{"formula": "CuZn2BS4", "sg": "I-4", "xc": "DFT-PBEsol", "formation energy [eV/atom]": -0.60}